Calculated properties

We ran r2SCAN meta-GGA on Rh (Fm-3m) (under a constant hydrostatic pressure of 4 GPa, in tension along [100], other stresses relaxed, stress and strain counted from the hydrostatic state) (remark: run without spin, though a magnetic state lies lower at the highest stress; past the first instability in r2SCAN) and found that its ΔH at tensile strain ε = 27.5% is 605.9 meV atom⁻¹, its ΔH at tensile strain ε = 30% is 679.3 meV atom⁻¹, its ΔH at tensile strain ε = 32.5% is 752.5 meV atom⁻¹, its ΔH at tensile strain ε = 35% is 824.9 meV atom⁻¹ and its ΔH at tensile strain ε = 37.5% is 896.2 meV atom⁻¹.

We ran r2SCAN meta-GGA on tantalum (Im-3m) ((112)[-1-11] shear at a constant hydrostatic pressure of 8 GPa, other stress components relaxed, stress and strain relative to the hydrostatic state) and found that its enthalpy per atom relative to the unsheared state at a shear strain of 1.4% is 0.7 meV atom⁻¹, its enthalpy per atom relative to the unsheared state at a shear strain of 3.5% is 4.3 meV atom⁻¹, its enthalpy per atom relative to the unsheared state at a shear strain of 7% is 16.8 meV atom⁻¹, its enthalpy per atom relative to the unsheared state at a shear strain of 10.5% is 36.6 meV atom⁻¹ and its enthalpy per atom relative to the unsheared state at a shear strain of 14% is 60.5 meV atom⁻¹.

We ran r2SCAN meta-GGA on molybdenum (Im-3m) ((112)[-1-11] shear at a constant hydrostatic pressure of 4 GPa, other stress components relaxed, stress and strain relative to the hydrostatic state) and found that its enthalpy per atom relative to the unsheared state at a shear strain of 1.4% is 1.3 meV atom⁻¹, its enthalpy per atom relative to the unsheared state at a shear strain of 3.5% is 8.4 meV atom⁻¹, its enthalpy per atom relative to the unsheared state at a shear strain of 7% is 33.5 meV atom⁻¹, its enthalpy per atom relative to the unsheared state at a shear strain of 10.5% is 73.5 meV atom⁻¹, its enthalpy per atom relative to the unsheared state at a shear strain of 14% is 125.4 meV atom⁻¹ and its enthalpy per atom relative to the unsheared state at a shear strain of 17.5% is 183.9 meV atom⁻¹.

When copper (Fm-3m) ((111)[11-2] shear at a constant hydrostatic pressure of 8 GPa, other stress components relaxed, stress and strain relative to the hydrostatic state) is calculated with r2SCAN meta-GGA, the enthalpy per atom relative to the unsheared state at a shear strain of 14% is 18.3 meV atom⁻¹ and the enthalpy per atom relative to the unsheared state at a shear strain of 17.5% is 24.5 meV atom⁻¹.